Calculations on Al5W2 [P4/mbm] with r²SCAN+D3(BJ)-ATM yield a calculated band gap of 0.00 eV.